Calculated properties

[r2SCAN+rVV10] C21H24O11 (P1, triclinic): electrons per atom (filled shells, C 2p) = 2.6, band centre from the valence band top (filled shells, C 2p) = -4.86 eV, electrons per atom (filled shells, H 1s) = 0.7, band centre from the valence band top (filled shells, H 1s) = -4.82 eV, electrons per atom (filled shells, O 2p) = 4.5, band centre from the valence band top (filled shells, O 2p) = -3.50 eV
[DFT (r2SCAN)] SrPtAl3 intermetallic (Pnma, orthorhombic): electrons per atom (filled shells, Pt 5d) = 9.1, band centre from the Fermi level (filled shells, Pt 5d) = -4.41 eV, electrons per atom (filled shells, Al 3p) = 2.3, band centre from the Fermi level (filled shells, Al 3p) = -3.06 eV
[DFT (r2SCAN)] CrNi2Rh intermetallic (Pmm2, orthorhombic): electrons per atom (filled shells, Cr 3d) = 5.0, band centre from the Fermi level (filled shells, Cr 3d) = -2.32 eV, electrons per atom (filled shells, Ni 3d) = 8.8, band centre from the Fermi level (filled shells, Ni 3d) = -1.90 eV, electrons per atom (filled shells, Rh 4d) = 8.3, band centre from the Fermi level (filled shells, Rh 4d) = -3.11 eV
[r2SCAN+U] Cu3Zn3Te2O12 (I2_13, cubic): electrons per atom (filled shells, Te 5p) = 1.2, band centre from the valence band top (filled shells, Te 5p) = -5.94 eV, electrons per atom (filled shells, O 2p) = 5.2, band centre from the valence band top (filled shells, O 2p) = -3.11 eV
[r2SCAN+rVV10] Cs2Rb2HgSb2 (cesium rubidium mercury antimonide) (R-3m, rhombohedral): electrons per atom (filled shells, Sb 5s) = 1.8, band centre from the valence band top (filled shells, Sb 5s) = -7.85 eV, electrons per atom (filled shells, Sb 5p) = 4.6, band centre from the valence band top (filled shells, Sb 5p) = -0.64 eV
[r2SCAN+rVV10] BaRhGe (P4/nmm): electrons per atom (filled shells, Ge 4p) = 3.2, band centre from the Fermi level (filled shells, Ge 4p) = -3.00 eV
[DFT (r2SCAN)] Zr6CuAl intermetallic (I4/mmm, tetragonal): electrons per atom (filled shells, Zr 4d) = 3.1, band centre from the Fermi level (filled shells, Zr 4d) = -1.53 eV, electrons per atom (filled shells, Cu 3d) = 9.7, band centre from the Fermi level (filled shells, Cu 3d) = -3.14 eV, electrons per atom (filled shells, Al 3p) = 2.5, band centre from the Fermi level (filled shells, Al 3p) = -2.40 eV
[r2SCAN+rVV10] Ca2AuBi intermetallic (P4/mmm, tetragonal): electrons per atom (filled shells, Au 5d) = 9.9, band centre from the Fermi level (filled shells, Au 5d) = -4.39 eV, electrons per atom (filled shells, Bi 6s) = 1.8, band centre from the Fermi level (filled shells, Bi 6s) = -11.03 eV, electrons per atom (filled shells, Bi 6p) = 4.6, band centre from the Fermi level (filled shells, Bi 6p) = -2.40 eV
[DFT (r2SCAN)] Rh2ZnB2 (rhodium zinc boride) (I4/mmm, tetragonal): electrons per atom (filled shells, Rh 4d) = 8.3, band centre from the Fermi level (filled shells, Rh 4d) = -3.68 eV, electrons per atom (filled shells, Zn 3d) = 10, band centre from the Fermi level (filled shells, Zn 3d) = -7.49 eV, electrons per atom (filled shells, B 2p) = 2.3, band centre from the Fermi level (filled shells, B 2p) = -5.31 eV
[DFT (r2SCAN)] MnNi2Ir intermetallic (I-4m2, tetragonal): electrons per atom (filled shells, Mn 3d) = 5.6, band centre from the Fermi level (filled shells, Mn 3d) = -2.90 eV, electrons per atom (filled shells, Ni 3d) = 8.8, band centre from the Fermi level (filled shells, Ni 3d) = -2.10 eV, electrons per atom (filled shells, Ir 5d) = 8.1, band centre from the Fermi level (filled shells, Ir 5d) = -3.43 eV
[r2SCAN+rVV10] CsPaOSe2 (P2_1/m, monoclinic): electrons per atom (filled shells, Cs 5p) = 6.0, band centre from the valence band top (filled shells, Cs 5p) = -7.05 eV, electrons per atom (filled shells, Pa 6d) = 2.3, band centre from the valence band top (filled shells, Pa 6d) = -2.99 eV, electrons per atom (filled shells, Pa 5f) = 1.6, band centre from the valence band top (filled shells, Pa 5f) = -1.46 eV
[DFT (r2SCAN)] Sc7Rh2Se2 (scandium rhodium selenide) (Imm2, orthorhombic): electrons per atom (filled shells, Sc 3d) = 1.8, band centre from the Fermi level (filled shells, Sc 3d) = -1.84 eV, electrons per atom (filled shells, Rh 4d) = 8.4, band centre from the Fermi level (filled shells, Rh 4d) = -2.90 eV, electrons per atom (filled shells, Se 4p) = 4.8, band centre from the Fermi level (filled shells, Se 4p) = -4.84 eV
[DFT (r2SCAN)] NaScAs2O7 (C2, monoclinic): electrons per atom (filled shells, Sc 3d) = 1.1, band centre from the valence band top (filled shells, Sc 3d) = -2.65 eV, electrons per atom (filled shells, As 4s) = 0.5, band centre from the valence band top (filled shells, As 4s) = -8.26 eV, electrons per atom (filled shells, As 4p) = 1.2, band centre from the valence band top (filled shells, As 4p) = -4.44 eV
[DFT (r2SCAN)] YPd5Al intermetallic (P4/mmm, tetragonal): electrons per atom (filled shells, Y 4d) = 2.0, band centre from the Fermi level (filled shells, Y 4d) = -2.62 eV, electrons per atom (filled shells, Pd 4d) = 9.4, band centre from the Fermi level (filled shells, Pd 4d) = -2.61 eV, electrons per atom (filled shells, Al 3p) = 2.0, band centre from the Fermi level (filled shells, Al 3p) = -2.98 eV
[DFT (r2SCAN)] Ti4V2Al3N3 (C2/c): electrons per atom (filled shells, N 2p) = 4.1, band centre from the Fermi level (filled shells, N 2p) = -5.84 eV
[r2SCAN+rVV10] MgBi2 intermetallic (Cmcm, orthorhombic): electrons per atom (filled shells, Bi 6s) = 1.9, band centre from the Fermi level (filled shells, Bi 6s) = -11.10 eV, electrons per atom (filled shells, Bi 6p) = 3.6, band centre from the Fermi level (filled shells, Bi 6p) = -2.89 eV
[DFT (r2SCAN)] Sc3HfZr2 (Pmmn): electrons per atom (filled shells, Sc 3d) = 1.8, band centre from the Fermi level (filled shells, Sc 3d) = -1.06 eV, electrons per atom (filled shells, Hf 5d) = 3.1, band centre from the Fermi level (filled shells, Hf 5d) = -1.29 eV, electrons per atom (filled shells, Zr 4d) = 3.2, band centre from the Fermi level (filled shells, Zr 4d) = -1.29 eV
[DFT (r2SCAN)] Y2PdGa12 (P4/nbm): electrons per atom (filled shells, Ga 4p) = 2.1, band centre from the Fermi level (filled shells, Ga 4p) = -3.91 eV
[DFT (r2SCAN)] Pd3Pb2S2 (R-3m): electrons per atom (filled shells, Pd 4d) = 9.2, band centre from the Fermi level (filled shells, Pd 4d) = -3.02 eV, electrons per atom (filled shells, Pb 6s) = 1.8, band centre from the Fermi level (filled shells, Pb 6s) = -8.20 eV, electrons per atom (filled shells, Pb 6p) = 1.9, band centre from the Fermi level (filled shells, Pb 6p) = -3.32 eV
[DFT (r2SCAN)] β′-MoO3 (P21/c): electrons per atom (filled shells, Mo 4d) = 3.3, band centre from the valence band top (filled shells, Mo 4d) = -4.18 eV, electrons per atom (filled shells, O 2p) = 4.7, band centre from the valence band top (filled shells, O 2p) = -2.51 eV
[DFT (r2SCAN)] CaTi2Bi2O (P4/mmm): electrons per atom (filled shells, O 2p) = 4.9, band centre from the Fermi level (filled shells, O 2p) = -6.32 eV
[DFT (r2SCAN)] Sc3MgGa12 (P4/mmm): electrons per atom (filled shells, Sc 3d) = 2.1, band centre from the Fermi level (filled shells, Sc 3d) = -2.32 eV, electrons per atom (filled shells, Ga 4s) = 1.1, band centre from the Fermi level (filled shells, Ga 4s) = -6.28 eV, electrons per atom (filled shells, Ga 4p) = 2.1, band centre from the Fermi level (filled shells, Ga 4p) = -3.93 eV
[r2SCAN+rVV10] Hf3Te4S2 (P3m1): electrons per atom (filled shells, Hf 5d) = 2.8, electrons per atom (filled shells, Te 5s) = 1.8, band centre from the Fermi level (filled shells, Te 5s) = -11.37 eV, electrons per atom (filled shells, Te 5p) = 4.3, band centre from the Fermi level (filled shells, Te 5p) = -2.90 eV, electrons per atom (filled shells, S 3p) = 4.6
[r2SCAN+rVV10] C17H15NO2S (P-1): electrons per atom (filled shells, C 2p) = 2.8, band centre from the valence band top (filled shells, C 2p) = -5.16 eV, electrons per atom (filled shells, H 1s) = 0.7, band centre from the valence band top (filled shells, H 1s) = -6.02 eV, electrons per atom (filled shells, O 2p) = 4.4, band centre from the valence band top (filled shells, O 2p) = -4.17 eV
[r2SCAN+rVV10] Na3PaPu3Se8 (sodium protactinium plutonium selenide) (R-3m, rhombohedral): electrons per atom (filled shells, Se 4p) = 4.6, band centre from the valence band top (filled shells, Se 4p) = -3.09 eV
[DFT (r2SCAN)] HfPd12Sn3 intermetallic (P4/mmm, tetragonal): electrons per atom (filled shells, Hf 5d) = 2.7, band centre from the Fermi level (filled shells, Hf 5d) = -3.30 eV, electrons per atom (filled shells, Pd 4d) = 9.3, band centre from the Fermi level (filled shells, Pd 4d) = -3.01 eV, electrons per atom (filled shells, Sn 5s) = 1.4, band centre from the Fermi level (filled shells, Sn 5s) = -7.70 eV
[DFT (r2SCAN)] Sr2MgPd3Ge4 (P-4m2): electrons per atom (filled shells, Pd 4d) = 9.3, band centre from the Fermi level (filled shells, Pd 4d) = -3.40 eV, electrons per atom (filled shells, Ge 4s) = 1.6, band centre from the Fermi level (filled shells, Ge 4s) = -8.44 eV, electrons per atom (filled shells, Ge 4p) = 3.2, band centre from the Fermi level (filled shells, Ge 4p) = -2.59 eV
[r2SCAN+rVV10] C15H13ClNO2PSe (P-1, triclinic): electrons per atom (filled shells, O 2p) = 4.6, band centre from the valence band top (filled shells, O 2p) = -4.19 eV, electrons per atom (filled shells, N 2p) = 3.6, band centre from the valence band top (filled shells, N 2p) = -5.37 eV, electrons per atom (filled shells, Se 4p) = 4.5, band centre from the valence band top (filled shells, Se 4p) = -0.80 eV
[r2SCAN+rVV10] C7H9FO3 (P2_12_12_1, orthorhombic): electrons per atom (filled shells, F 2p) = 5.4, band centre from the valence band top (filled shells, F 2p) = -4.44 eV
[DFT (r2SCAN)] MoFe6Al5 intermetallic (Immm, orthorhombic): electrons per atom (filled shells, Mo 4d) = 5.4, band centre from the Fermi level (filled shells, Mo 4d) = -2.92 eV, electrons per atom (filled shells, Fe 3d) = 6.9, band centre from the Fermi level (filled shells, Fe 3d) = -2.41 eV, electrons per atom (filled shells, Al 3p) = 2.4, band centre from the Fermi level (filled shells, Al 3p) = -3.97 eV
[r2SCAN+rVV10] BaSrSiSe4 (P2_1/m, monoclinic): electrons per atom (filled shells, Ba 5p) = 6.0, band centre from the valence band top (filled shells, Ba 5p) = -12.15 eV, electrons per atom (filled shells, Si 3p) = 2.3, electrons per atom (filled shells, Se 4p) = 5.0, band centre from the valence band top (filled shells, Se 4p) = -1.81 eV
[DFT (r2SCAN)] Y2Pd4GaGe3 (P-4m2): electrons per atom (filled shells, Y 4d) = 2.0, band centre from the Fermi level (filled shells, Y 4d) = -2.43 eV, electrons per atom (filled shells, Pd 4d) = 9.2, band centre from the Fermi level (filled shells, Pd 4d) = -3.80 eV, electrons per atom (filled shells, Ga 4s) = 1.1, band centre from the Fermi level (filled shells, Ga 4s) = -6.89 eV